r2SCAN+rVV10 run on CuTa2F12 (space group P-1, #2) finished: E_form = -3.2 eV per atom
r²SCAN run on YB3O6 (space group Ibam, #72) finished: E_form = -3.0 eV per atom
r²SCAN run on Zn2In2O5 (space group R3m, #160) finished: E_form = -1.7 eV per atom
r2SCAN+rVV10 run on 2H-NbS2 finished: E_form = -1.2 eV per atom; vs observed: NbS2 (phase not stated): formation enthalpy -356 kJ/mol (298.15 K)
r²SCAN run on CeNiC2 (space group Amm2, #38) finished: E_form = -0.3 eV per atom
r2SCAN+U run on Ba2CoO4 (space group P21/c, #14) finished: E_form = -2.3 eV per atom
r²SCAN run on CaMgSi2O6 (space group C2/c, #15) finished: E_form = -3.1 eV per atom; vs observed: formation enthalpy -3198.6 kJ/mol (diopside, 298 K, converted from high-temperature calorimetric value, calorimetry)
r2SCAN+rVV10 run on ScHCl (space group R-3m, #166) finished: E_form = -1.6 eV per atom
r²SCAN run on Sr2Sb2O2S3 (space group C2/m, #12) finished: E_form = -1.7 eV per atom
r²SCAN run on Tb(SeO3)Cl (space group Pnma) finished: E_form = -2.2 eV per atom
r²SCAN run on PdRuF6 (space group R-3, #148) finished: E_form = -1.8 eV per atom
r²SCAN run on CaCoOS (space group P63mc, #186) finished: E_form = -1.9 eV per atom
r²SCAN run on La3IrO7 (space group Cmcm, #63) finished: E_form = -2.9 eV per atom
r2SCAN+U run on Sr2Fe2O5 (space group Ima2) finished: E_form = -2.4 eV per atom; vs observed: formation enthalpy -509.6 kcal/mol (298 K)
r2SCAN+rVV10 run on W2MoS6 (space group P3m1, #156) finished: E_form = -0.9 eV per atom
r²SCAN run on Ba2Zr3O8 (space group C2/m, #12) finished: E_form = -3.5 eV per atom
r²SCAN run on Ca3ReO6 (space group P21/c) finished: E_form = -2.8 eV per atom
r2SCAN+U run on Ba2NiTe4O10Cl2 (space group P-1, #2) finished: E_form = -1.8 eV per atom
r2SCAN+rVV10 run on I2O5 (space group P21/c) finished: E_form = -0.3 eV per atom; vs observed: formation enthalpy -158.07 kJ/mol (298 K)
r²SCAN run on CuTi2O5 (space group C2/c, #15) finished: E_form = -2.6 eV per atom
r²SCAN run on Ca3SbBO3 (space group P63/mmc, #194) finished: E_form = -2.6 eV per atom
r²SCAN run on Na2PtH4 (space group I4/mmm) finished: E_form = -0.4 eV per atom
r²SCAN run on Bi3(TeO6)(BO3) (space group P63, #173) finished: E_form = -1.6 eV per atom
r²SCAN run on ABW-type CsAlSiO4 finished: E_form = -3.0 eV per atom
r²SCAN run on HgZn2S3 (space group Fdd2, #43) finished: E_form = -0.7 eV per atom
r2SCAN+U run on SrCrAsO6 (space group P312, #149) finished: E_form = -2.1 eV per atom
r2SCAN+U run on CaCoF6 (space group R-3, #148) finished: E_form = -2.7 eV per atom
r2SCAN+rVV10 run on Cd3PCl3 (space group P-3m1, #164) finished: E_form = -1.0 eV per atom
r²SCAN run on Mg2CdO3 (space group Cc) finished: E_form = -2.3 eV per atom
r²SCAN run on Na2HgO2 (space group I4/mmm, #139) finished: E_form = -1.2 eV per atom
r²SCAN run on LaScO3 (space group R-3c) finished: E_form = -3.8 eV per atom
r2SCAN+rVV10 run on ZrSn3F10 (space group Cmcm, #63) finished: E_form = -3.0 eV per atom